Simulation summary

BaSrZnP2 (Cmc21) was studied in DFT-PBEsol, where its orientationally averaged effective hole mass (harmonic average) equals 0.333 m₀.

K4HgP2 (R-3m) (+1% biaxial strain in the (11-20) plane) was studied in GLLB-SC (remark: doubtful), where its orientationally averaged effective hole mass (harmonic average) equals 3.172 m₀.

barium hafnium zirconium fluoride (Ba2HfZrF12) (C222, #21) ((100) biaxial strain, ε = +0.5%) was studied in DFT-r2SCAN (remark: doubtful), where its orientationally averaged effective hole mass (harmonic average) equals 1.873 m₀.

Sn3Ge3Se2Te4 (Cm, #8) was studied in rev-vdW-DF2 (remark: doubtful), where its orientationally averaged effective hole mass (harmonic average) equals 0.321 m₀.

Within DFT-PBEsol, alpha-B (R-3m) (+0.8% biaxial strain in the (11-20) plane) is found to have an orientationally averaged effective hole mass (harmonic average) of 0.280 m₀, a strain energy of 0.957 meV atom⁻¹ and a mean in-plane stress (negative in compression) of 4.408 GPa. In the lab, unstrained B (β-rhombohedral, R-3m) shows a hole mass of 1.8 m_e.

Within DFT-r2SCAN, Mg2Mn2S3Se (R3m, #160) (lattice parameters set to Mg2Cd2S3Se values) is found to have an orientationally averaged effective hole mass (harmonic average) of 0.517 m₀ and a largest on-site spin moment of 4.474 Bohr magnetons.

Within GLLB-SC, FeGa3 intermetallic (P4_2/mnm, #136) (+1.5% uniaxial deformation along [100]) is found to have an orientationally averaged effective hole mass (harmonic average) of 1.059 m₀.

scandium silver selenide (Sc5AgSe8) (I-4, #82) was studied in DFT-r2SCAN, where its orientationally averaged effective hole mass (harmonic average) equals 0.776 m₀.

Within revTPSS, cadmium beryllium telluride (Cd2Be3Te5) (I-4m2, #119) is found to have an orientationally averaged effective hole mass (harmonic average) of 0.281 m₀.

Within DFT-r2SCAN, strontium niobium oxide (Sr2Nb2O7) (Cmc2_1, #36) (-2.4% uniaxial deformation along [001]) (remark: doubtful) is found to have an orientationally averaged effective hole mass (harmonic average) of 2.553 m₀.

Ba4NiNbO8 (Cmmm) was studied in DFT-r2SCAN (remark: doubtful), where its orientationally averaged effective hole mass (harmonic average) equals 0.801 m₀.

Within MVS, mercury tin selenide (HgSnSe) (R3m, #160) is found to have an orientationally averaged effective hole mass (harmonic average) of 0.576 m₀.

Within mBJ, Zn8S6TeSe (Pm, #6) is found to have an orientationally averaged effective hole mass (harmonic average) of 0.626 m₀.

Sr2TeBr2 (R-3m, #166) was studied in r²SCAN+rVV10, where its orientationally averaged effective hole mass (harmonic average) equals 0.734 m₀.

monoclinic AlNbO4 (+1.6% uniaxial deformation along [010]) was studied in DFT-PBEsol (remark: doubtful), where its orientationally averaged effective hole mass (harmonic average) equals 2.927 m₀.

Within rVV10, C6H6In2F2S4 (P-1, #2) (external pressure of 1 GPa) (remark: doubtful) is found to have an orientationally averaged effective hole mass (harmonic average) of 4.247 m₀.

ScHI2 (R3m, #160) (shear strain of +4.5% between the [1-100] and [0001] directions) was studied in optB88-vdW, where its orientationally averaged effective hole mass (harmonic average) equals 0.867 m₀.

Li8Se3SO16 (P2, #3) was studied in mBJ (remark: doubtful), where its orientationally averaged effective hole mass (harmonic average) equals 8.683 m₀.

In3Ga3AsP5 (Pm, #6) was studied in DFT-PBEsol, where its orientationally averaged effective hole mass (harmonic average) equals 0.194 m₀.

Within DFT-HSE06, BaCaSbH (P63mc) (remark: doubtful) is found to have an orientationally averaged effective hole mass (harmonic average) of 1.098 m₀.

OII-HfO2 was studied in mTASK, where its orientationally averaged effective hole mass (harmonic average) equals 1.031 m₀.

Cs2HAuBr6 (I4/mmm) was studied in DFT-HSE06 (remark: doubtful), where its orientationally averaged effective hole mass (harmonic average) equals 1.900 m₀.

Within DFT-PBEsol, CuScF4 (P-43m) (at 4 GPa) (remark: doubtful) is found to have an orientationally averaged effective hole mass (harmonic average) of 7.905 m₀.

PbZrN2 (R-3m) was studied in DFT (LDA) (remark: doubtful: the gap is so narrow that the bands may be inverted), where its orientationally averaged effective hole mass (harmonic average) equals 0.338 m₀.

Cd7Se5Te2 (R3m, #160) was studied in DFT-r2SCAN, where its orientationally averaged effective hole mass (harmonic average) equals 0.320 m₀.

Within vdW-DF-cx, Cd2ZnSSe2 (Cmc2_1, #36) (-2.4% uniaxial deformation along [100]) is found to have an orientationally averaged effective hole mass (harmonic average) of 0.251 m₀.

Within rVV10, C7H4NiO2S7 (C2/c) is found to have an orientationally averaged effective hole mass (harmonic average) of 3.930 m₀.

Within DFT-r2SCAN, lead mercury tin sulfide (Pb3HgSnS5) (R3m, #160) is found to have an orientationally averaged effective hole mass (harmonic average) of 0.367 m₀.

Within HSE06+D3, iron niobium sulfide (FeNb2S6) (Cm, #8) (+1.6% uniaxial deformation along [010]) (remark: doubtful) is found to have an orientationally averaged effective hole mass (harmonic average) of 2.056 m₀.

Within DFT-r2SCAN, strontium calcium fluoride (SrCaF4) (P4/mmm, #123) ((001) biaxial strain, ε = -1%) (remark: doubtful) is found to have an orientationally averaged effective hole mass (harmonic average) of 2.332 m₀.

InAl5SbAs5 (Pmm2, #25) was studied in DFT-r2SCAN, where its orientationally averaged effective hole mass (harmonic average) equals 0.372 m₀, its G_Hill equals 39.15 GPa, its Hill Young's modulus EH equals 98.84 GPa, its Voigt-Reuss-Hill Poisson ratio ν_VRH equals 0.262 and its calculated Vickers hardness (empirical relation) equals 5.912 GPa.

Within DFT-r2SCAN, LiSb3O4Br2 (Amm2, #38) ((100) biaxial strain, ε = +2%) is found to have an orientationally averaged effective hole mass (harmonic average) of 1.027 m₀, a strain energy of 5.320 meV atom⁻¹ and a mean in-plane stress (negative in compression) of 2.287 GPa.